First-principles data

CuAu-I Ga0.5Al0.5As, As-site O, alloy with ordered site occupancies; r2SCAN; nearest-neighbor O-Al distance (charge state +1) 1.76 Å; displacement of O from the lattice site in charge state +1 0.67 Å; nearest-neighbor O-Al distance (charge state -1) 1.74 Å; displacement of O from the lattice site in charge state -1 1.07 Å
zinc-blende AlAs (F-43m), O on As's site; r2SCAN (remark: this charge state isn't settled); nearest-neighbor O-Al distance (charge state +1) 1.95 Å; displacement of O from the lattice site in charge state +1 0.57 Å; nearest-neighbor O-Al distance (charge state 0) 1.93 Å; displacement of O from the lattice site in charge state 0 0.64 Å; nearest-neighbor O-Al distance (charge state -1) 1.86 Å; displacement of O from the lattice site in charge state -1 0.83 Å